amorphous InGaZnO4 generated with a cooling rate of 270 K/ps, 96 O atoms, pristine structure from quench run 5 by r²SCAN (remark: not checked against measurements; a learned potential made the glass) → mean initial-state O 1s binding-energy shift (of the 6 bonded to 3 Ga, relative to the mean of all) 0.35 eV, mean initial-state O 1s binding-energy shift (of the 4 bonded to 1 Ga and 3 Zn, relative to the mean of all) -0.16 eV, mean initial-state O 1s binding-energy shift (of the 6 bonded to 2 In and 1 Ga, relative to the mean of all) -0.02 eV, mean initial-state O 1s binding-energy shift (of the 4 bonded to 2 In and 2 Ga, relative to the mean of all) 0.23 eV, mean initial-state O 1s binding-energy shift (of the 7 bonded to 2 In, 1 Ga and 1 Zn, relative to the mean of all) 0.19 eV, mean initial-state O 1s binding-energy shift (of the 8 bonded to 2 In and 1 Zn, relative to the mean of all) -0.37 eV